First-principles data

[r²SCAN+rVV10] SnIr₂O₆ (tin iridium oxide) (space group P-31m): formation energy = -1.12 eV/atom
[r2SCAN meta-GGA] AcGaN (actinium gallium nitride) (space group R-3m), (01-12)-oriented surface: surface energy = 1.00 J/m2
[r2SCAN meta-GGA] AgGe₁₂Si₁₆As₃ (space group P1): density = 3.98 g/cm³, energy above competing phases = 80 meV/atom, cohesive energy = 4.09 eV/atom
[DD-RSH-CAM with spin-orbit coupling] hexagonal gallium(III) sulfide (space group P6₁): calculated excess of the least direct gap over the band gap by DD-RSH-CAM = 0.00 eV
[r2SCAN meta-GGA] Sr₂Nb₅O₉ (strontium niobium oxide) (space group P4/mmm): net magnetic moment = 0.00 μB/atom
[r2SCAN meta-GGA] Ba2Ru3O8 (space group C2/m): shear modulus = 31 GPa, Young's modulus = 86 GPa
[r²SCAN+U] Co₈ScO₁₆P₃F₄ (space group P1): volume = 11.4 Å³/atom
[r2SCAN meta-GGA] ZrTa3C4 (space group C2/m), (101) surface: work function = 3.37 eV
[r²SCAN+rVV10] Pb₂CdBr₆ (lead cadmium bromide) (space group P-3): net magnetic moment = 0.00 μB/atom
[r2SCAN meta-GGA] Ni₃B (trinickel boride) (space group Pnma), interstitial Cu atom (remark: with one B atom pushed out of its site, with the framework broken): binding energy of one added Cu atom = -2.91 eV
[r2SCAN meta-GGA] MnAl₆Si₂ (manganese aluminum silicide) (space group P-62m): mean energy of a set of vacancies = 0.86 eV
[r2SCAN meta-GGA] V₄SiSb₂ (space group I4/mcm): density = 6.66 g/cm³, energy above competing phases = 8 meV/atom, cohesive energy = 4.46 eV/atom, states at Fermi level = 0.63 per eV per atom
[r²SCAN+rVV10] Ba₂ZnS₃ (barium zinc sulfide) (space group Pnma): formation energy = -1.98 eV/atom
[r2SCAN meta-GGA] Ba3Ga3NbSi2O14 (space group P321): density = 5.02 g/cm³, energy above competing phases = -14 meV/atom, cohesive energy = 5.90 eV/atom
[HSE06 hybrid DFT] GeSb₂Se₄ (space group R-3m): calculated least direct gap = 0.46 eV
[r2SCAN meta-GGA] NaAu₄Ga₂ intermetallic (space group P2₁/c), neutral Na vacancy, Na-rich limit: formation energy = 1.57 eV